am-InGaZnO4, O atom (bonded to 1 In, 1 Ga and 2 Zn; 3.11 Å from the defect) at interstitial H (charge -1; as a hydroxyl; nearest metals Ga at 2.2 Å, Zn at 2.4 Å, Ga at 2.4 Å, In at 2.9 Å and Ga at 3.0 Å) | LAK on r²SCAN geometries (remark: such values missed their lab check; a learned potential made the glass; metals trap two of the electrons, and in HSE06 such forms are almost never as stable as charge +1; includes a lasting rearrangement of the glass; the sign means little, as η is near 1) | C_Q(¹⁷O): -2.51 MHz